[rVV10] TaNbRu3Co3 in P-4m2 (remark: doubtful: it includes the strain energy of another functional's geometry): E_form = -0.16 eV per atom
[r2SCAN] Y3Co2In4 in P-6: E_form = -0.40 eV per atom